With PBEsol, we obtain for Rb2AuGaBr6 in Fm-3m a crystallographic density Dx of 5.067 g cm⁻³, an average nearest-neighbor distance ⟨dNN⟩ of 2.838 Å, an a of 10.63 Å and a first-shell ⟨d⟩ at the Br site of 2.590 Å.